DFT results

We ran r2SCAN+rVV10 on orthorhombic Sr3GeO(010) covered by cubic SnTe(100) and found that its work of separation is 0.933 J/m², its shortest distance across is 2.07 Å and its interface dipole is 1.86 eV.
When ScOBr on SiH is calculated with HSE06 with r2SCAN's spin-orbit shift, the theoretical lower sheet's gap is 2.91 eV and the theoretical upper sheet's gap is 4.83 eV.
We ran HSE06 with r2SCAN's spin-orbit shift on a vertical MgAl2S4/GeBi2Te4 heterostructure of monolayers and found that its theoretical upper sheet's gap is 3.02 eV.
When R-3m Bi4Se3(0001) on I-42d CaGeN2(110) is calculated with r2SCAN+rVV10 (remark: this method failed a lab check: work of separation), the work of separation is 0.467 J/m².
We ran GGA-PBEsol on Hf2Ti2N3 [C2/m] and found that its energy of formation is -1.74 eV/atom.
We ran r2SCAN with hybrid band edges on the GaN/Al0.9Er0.1O1.5 interface (remark: a learned potential made the glass; this method failed a lab check: barrier for electrons; 4f levels left out) and found that its electron barrier is 2.54 eV.
We ran r2SCAN+rVV10 with HSE06 band edges on an orthorhombic Ru2Si(010) contact to cubic InAs(110) (remark: this method failed a lab check: a barrier's change between two metals on one substrate) and found that its electron barrier is -0.673 eV and its hole barrier is 0.963 eV.
When Ti4ZnGa3 [Fmmm] is calculated with r²SCAN, the net moment is 0.00 μB/atom.
When BiAl0.5Sc0.5O3/LaAl0.75Sc0.25O3 on SrTiO3(001) is calculated with a dielectric-dependent hybrid with spin–orbit coupling, the hole barrier from the first layer into the second is 1.08 eV, the theoretical first layer's gap is 3.16 eV and the theoretical second layer's gap is 6.11 eV.
When the hexagonal ZnO(11-20)/palmierite-type Ba3V2O8(0001) heterojunction is calculated with r2SCAN+rVV10 with HSE06 band edges, the valence offset (film less substrate) is 0.889 eV and the conduction offset (film less substrate) is -1.93 eV.
We ran r2SCAN+rVV10 with HSE06 band edges on a cubic Ca(100) contact to orthorhombic AgCuS(010), coincidence cell 3 (remark: this method failed a lab check: a barrier's change between two metals on one substrate) and found that its electron barrier is -0.00853 eV and its hole barrier is 1.14 eV.
We ran r2SCAN+rVV10 on cubic CuI(110) covered by cubic HfC(100) (remark: this method failed a lab check: work of separation) and found that its work of separation is 0.873 J/m².